Computed values

amorphous InGaZnO4, H atom (neighbours In at 1.81 Å (which has 3 O), In at 2.21 Å (5 O); nearest O at 2.70 and 2.77 Å) at an O vacancy holding one H (charge +1; as H on metal; the missing O was bonded to 3 In and 1 Zn; nearest metals In at 2.1 Å, In at 2.3 Å, In at 2.4 Å, Zn at 2.4 Å and Zn at 3.0 Å) by LAK on r2SCAN geometries (remark: such values missed their lab check, which had only other elements; a learned potential made the glass) -> quadrupole coupling C_Q of ²H 0.051 MHz, field-gradient asymmetry η 0.14